Calculated properties

Q: What does PBE+D3 give for CaF6MgRb2 in Fm-3m (remark: doubtful: the cell and its end members may not have kept one structure)?
A: The ΔE_mix vs. Pm-3m MgRbF3 and Pm-3m CaRbF3 is -12.10 meV atom⁻¹.